Computed values

crystal, case, theory, remark, result
amorphous In-Ga-Zn oxide (In:Ga:Zn = 1:2:1), "Ga atom (bonded to 4 O; 3.33 Å from the defect) at an O vacancy holding one H (charge -1; as H on metal; the missing O was bonded to 1 In and 2 Zn; nearest metals Zn at 1.7 Å, Zn at 1.9 Å, In at 2.3 Å, Ga at 3.3 Å and Ga at 3.7 Å)", LAK on r2SCAN geometries, "such values missed their lab check; a learned potential made the glass; metals trap two of the electrons, and in HSE06 such forms are almost never as stable as charge +1", NQCC C_Q for Ga-71 16.5 MHz
gaseous CrO2H(OiPr), name: hydrido(isopropoxo)dioxochromium, G0W0@ωB97X-D3(BJ)//ωB97X-D3(BJ), not checked against measurements, "vertical ionization energy from occupied level 19 (counted from the HOMO, degenerate levels as one) 28.7 eV; vertical ionization energy from occupied level 20 (counted from the HOMO, degenerate levels as one) 31.3 eV"